Al3AuRu2, slab model of the (110) surface, slab thickness of about 11 Å, indexed in the ordered cell, Al atoms nearest the surface replaced with Ga; DFT (PBEsol); work function: 4.8 eV
Ge2NY4 (0 0 1) surface in I4/mmm, 22.6 Å thick film; DFT (PBEsol); work function: 2.9 eV
Sr2PdAl in R3m, (11-20) surface, 13.1 Å film; HSE03; work function: 2.8 eV
Hf2Ni2Ti (0 0 1) surface in Immm, 4.2 Å thick film; vdW-DF3-opt2; work function: 3.6 eV
Ni8SnAs2 in P-1, (100) surface, 8.2 Å film; r2SCAN meta-GGA; work function: 4.7 eV
AgAl3 (1 0 0) surface in P4/nmm, 8.6 Å thick film; r2SCAN meta-GGA; work function: 4.1 eV
epsilon1-Cu3Ge in Pmmn, (001) surface, 9.0 Å film; DFT (PBEsol); work function: 4.6 eV [observed: Cu3Ge (ε1 (orthorhombic), Pmmn): work function 4.47 eV (film, epitaxial on c-plane sapphire, twinned, average over surface, KPFM)]
Ba8Pd2Pt3 (1 1 0) surface in C2/m, 15.3 Å thick film; HISS (remark: doubtful: the differences between the cells may be largely numerical noise or rounding); work function: 2.3 eV
Ag2GaSr2 (1 0 0) surface in C2/c, 5.0 Å thick film; HISS; work function: 2.5 eV
Mo5Ta (10-10) surface in P-3m1, 7.7 Å thick film; HSE06 hybrid DFT; work function: 4.2 eV
Ge2La3Pt4 (0 1 0) surface in C2/m, 6.5 Å thick film; vdW-DF-cx; work function: 3.4 eV
CoPt2Cu4 in Immm, (010) surface, 7.2 Å film; DFT (PBEsol); work function: 4.9 eV
Pt2Rh7 (0001) surface in P-31m, 6.6 Å thick film; DFT (PBEsol); work function: 5.3 eV
ZrPd3 in I4/mmm, (100) surface, 4.0 Å film; SOGGA; work function: 4.4 eV
Rh2In9 in P21/c, (001) surface, 9.7 Å film; DFT (PBEsol); work function: 4.1 eV
AgAuIn (1 0 0) surface in I4mm, 10.7 Å thick film; r2SCAN+SOC; work function: 4.4 eV
Ba2YS3, (010) film, about 13 Å thick (on the ordered crystal's own axes); r2SCAN meta-GGA; work function: 2.3 eV
Bi2InSbTe6 in Imm2, (010) surface, 9.5 Å film; BEEF-vdW (remark: doubtful: the cells may differ in a second way, such as a distortion that only some of them made, so their differences needn't come from the stated change); work function: 4.4 eV
CuP4, (010) film, about 7 Å thick, with Sb for the outermost P; r2SCAN meta-GGA; work function: 4.4 eV
Al5CuRh4 (1 1 0) surface in P4/mmm, 8.4 Å thick film; r2SCAN meta-GGA; work function: 4.8 eV
UNCl in P4/nmm, (100) surface, 3.8 Å film; DFT (PBEsol) (remark: doubtful); work function: 3.8 eV
TiW3 (0001) surface in R-3m, 4.6 Å thick film; r2SCAN+rVV10+SOC; work function: 3.8 eV
CHf4N3 (11-20) surface in P-3m1, 7.9 Å thick film; r2SCAN+D3(BJ)-ATM; work function: 3.9 eV
LaPt (1 1 0) surface in Fm-3m, 16.8 Å thick film; vdW-DF-cx; work function: 3.3 eV
AgAu2BaGa (1 0 0) surface in I-4m2, 4.4 Å thick film; HSE06 hybrid DFT; work function: 2.9 eV
BeOsSi (1 0 0) surface in I4mm, 8.9 Å thick film; r2SCAN meta-GGA; work function: 4.5 eV
Mn2NbS6, oxygen incorporated on the sulfur sublattice (next to 1 Mn and 2 Nb) in a sheet, site fraction 1/18; r2SCAN meta-GGA (remark: doubtful); work function: 5.5 eV
Ag3Au2La4 (10-10) surface in P-3m1, 8.8 Å thick film; BLYP; work function: 2.2 eV
MoNNb (1 0 1) surface in P4/nmm, 11.4 Å thick film; r2SCAN+SOC; work function: 4.3 eV
In4SbTe3 (1 0 0) surface in I4/mmm, 9.2 Å thick film; SOGGA; work function: 4.3 eV
HfNTi (11-20) surface in P3m1, 15.5 Å thick film; HSE06 hybrid DFT; work function: 3.1 eV
Co5Ni2Rh (1 0 0) surface in Pmmn, 6.0 Å thick film; HSE06 hybrid DFT; work function: 4.6 eV